Calculated properties

- In3AlGa2P3As3 (P31m), P31m order with 33% unlike pairs: MACE-MPA-0+D3(BJ) (machine-learned potential) total energy minus that of the P31m configuration in which 67% of pairs are unlike -0.690 meV/atom
- Mg3SiGe2N6 (P31c, No. 159): PBE0 (remark: doubtful: it includes the strain energy of another functional's geometry) total energy minus that of the P31m configuration in which 67% of pairs are unlike 2.919 meV/atom
- Ga3Al3As2PSb3 (P31c, No. 159): PBE+D3(BJ) (remark: doubtful: it includes the strain energy of another functional's geometry) total energy minus that of the P31m configuration in which 67% of pairs are unlike 1.040 meV/atom